compound, case, functional, remark, segregation energy from the same sort of site in bulk Al3Sc (negative if bound) at the most stable site [eV]
P substituting for Sc at the Σ3 (112)[1-10] symmetric tilt grain boundary in L12 Al3Sc, solute coverage 0.61 atoms/nm², r2SCAN, not checked against measurements, -2.06